* HfC in Fm-3m, Li impurity, Δμ_i ≤ 0 and vacancy E_f ≥ 0 as the only bounds on the rich limits, no limits from other compounds: RPBE on r2SCAN geometries (remark: the same calculation in r2SCAN missed its lab check) equilibrium E_a for Hf-vacancy-assisted diffusion from the ground-state site, Hf-rich 10.99 eV, equilibrium E_a for Hf-vacancy-assisted diffusion from the ground-state site, C-rich 8.75 eV